PBEsol+D3(BJ) predicts that SrCdSn₂O₆ in R3, rhombohedral (remark: doubtful: it includes the strain energy of another functional's geometry) has an alloy formation enthalpy from the R-3 parent compounds CdSnO₃ and SrSnO₃ of -3.396 meV atom⁻¹.